optB86b-vdW on r2SCAN geometries predicts that zirconium replacing molybdenum (ZrMo) in hexagonal MoP (molybdenum monophosphide) (P-6m2) (remark: not checked against measurements) has a heat of solution of zirconium (references: bulk Zr and bulk Mo) of -0.77 eV.
optB86b-vdW on r2SCAN geometries gives antimony replacing silicon (SbSi) in orthorhombic IrSi (iridium monosilicide) (Pnma) (element-rich limits at μ$_{i}$ = μ$_{i}$(pure element) or where a vacancy formation energy reaches zero, other compounds neglected) (remark: not checked against measurements) a solution energy of Sb under Ir-rich conditions, relative to bulk Sb of 0.09 eV and a solution energy of Sb under Si-rich conditions, relative to bulk Sb of 1.38 eV.
RPBE on r2SCAN geometries gives Pt on Rh's site in RhAl (Pm-3m) (remark: not checked against measurements) a heat of solution of platinum (references: bulk Pt and bulk Rh) of 0.50 eV.
optB86b-vdW on r2SCAN geometries predicts that beryllium replacing titanium (BeTi) in cubic TiRu (Pm-3m) (element-rich limits at μ$_{i}$ = μ$_{i}$(pure element) or where a vacancy formation energy reaches zero, other compounds neglected) (remark: not checked against measurements; may not be converged with the cell's size) has a solution energy of Be under Ru-rich conditions, relative to bulk Be of -0.67 eV and a solution energy of Be under Ti-rich conditions, relative to bulk Be of 0.85 eV.
DFT (r2SCAN) predicts that an extra Pd atom in amorphous Si3N4 (charge +2, Fermi level at mid-gap, mean over cells' lowest sites) (remark: not checked against measurements; a learned potential made the glass; the guest binds to a flaw of the glass in some cells; the glass settled further in some cells) has a solution energy referenced to bulk Pd of 3.49 eV and a solution energy referenced to the isolated Pd atom of -0.61 eV.
r2SCAN on r2SCAN+rVV10 geometries predicts that one Ne atom in SnO$_{2}$ (amorphous) (at the minimum-energy site of one simulation cell, centre 2.38 Å from the closest atom of the guest-free glass, closest contact Ne···O = 2.49 Å) (remark: not checked against measurements; a learned potential made the glass) has an E$_{sol}$ (vs. free gas, < 0 if bound) of 0.30 eV.
r2SCAN+rVV10 on rescaled r2SCAN geometries predicts that the V_Al–B complex in trigonal Al$_{3}$Ni$_{2}$ (P-3m1) (most stable inequivalent Al site, B with 6 Ni + 6 Al neighbours, including the vacancy formation energy, α-rhombohedral B as reference, Al removed to elemental Al) (remark: not checked against measurements) has an energy of solution ΔE$_{sol}$ (ZPE not included) of 2.07 eV.
optB86b-vdW on r2SCAN geometries gives germanium replacing rhodium (GeRh) in orthorhombic RhSi (rhodium monosilicide) (Pnma) (remark: not checked against measurements) a heat of solution of germanium (references: bulk Ge and bulk Rh) of 2.93 eV.
optB86b-vdW on r2SCAN geometries gives K on Ti's site in TiN (Fm-3m) (rich limits set by the pure elements or spontaneous vacancies, ignoring other compounds) (remark: not checked against measurements) a solution energy of K under Ti-rich conditions, relative to bulk K of 5.86 eV and a solution energy of K under N-rich conditions, relative to bulk K of 3.34 eV.
RPBE on r2SCAN geometries predicts that osmium in an interstitial position ($\mathrm{Os_{i}}$) in cubic NbC (columbium carbide) (Fm-3m) (remark: not checked against measurements; the ideal crystal is unstable in this method) has a solution energy of Os relative to bulk Os of 8.55 eV.
PBEsol on r2SCAN geometries gives palladium replacing tantalum (PdTa) in hexagonal TaN (tantalum(III) nitride) (P-6m2) (remark: not checked against measurements) a heat of solution of palladium (references: bulk Pd and bulk Ta) of 3.92 eV.
RPBE on r2SCAN geometries gives copper replacing nickel (CuNi) in cubic Ni$_{3}$Si (trinickel silicide) (Pm-3m) (element-rich limits at μ$_{i}$ = μ$_{i}$(pure element) or where a vacancy formation energy reaches zero, other compounds neglected) (remark: not checked against measurements) a solution energy of Cu under Ni-rich conditions, relative to bulk Cu of 0.43 eV and a solution energy of Cu under Si-rich conditions, relative to bulk Cu of -0.14 eV.
RPBE on rescaled r2SCAN geometries predicts that the V_Si–Br complex in hexagonal VSi$_{2}$ (vanadium disilicide) (P6$_{2}$22) (Br coordinated by 5 V and 9 Si, vacancy formation energy included, Br from HBr releasing H$_{2}$, removed Si referenced to elemental Si) (remark: not checked against measurements) has an energy of solution ΔE$_{sol}$ (ZPE not included) of 4.19 eV and a solution energy E$_{sol}$ with r²SCAN ZPE of 4.21 eV.
r2SCAN+rVV10 gives one N2 molecule in Al$_{3}$O$_{3}$N (amorphous) (at the minimum-energy site of one simulation cell, centre 2.53 Å from the closest atom of the guest-free glass, closest contact N···O = 2.59 Å) (remark: not checked against measurements; a learned potential made the glass; bonds of the glass change; for the intact gas, which may also react with the glass) an E$_{sol}$ (vs. free gas, < 0 if bound) of 1.05 eV and a vibrational zero-point contribution to the solution energy E$_{sol}$ of 0.06 eV.
RPBE on r2SCAN geometries predicts that an additional yttrium atom in the amorphous Ni$_{60}$Nb$_{40}$ matrix (geometry-optimized from the largest cavities, site average) (remark: not checked against measurements; a learned potential made the glass) has a solution energy referenced to bulk Y of 1.04 eV and an E$_{sol}$ at the saddle point of the easiest hop, referenced to bulk Y of 2.80 eV.
HSE06 on r2SCAN geometries gives an added Y atom in a-SiCN:H (H content 21 at.%) (charge state 0, averaged over the lowest-energy site in each cell) (remark: not checked against measurements; the glass is a bond-switching model; the guest binds to a flaw of the glass in some cells; the glass settled further in some cells) a solution energy referenced to the isolated Y atom of -5.22 eV.